First-principles data

We ran hybrid DFT (HSE06) on CsHgN3O6 (space group R3) (remark: doubtful) and found that its hole eff. mass (directional harmonic avg.) is 1.247 m₀.
We ran HSE06+D3(BJ) on Hf2ZrSnS8 (space group P2/m) and found that its calculated band-gap energy is 1.16 eV.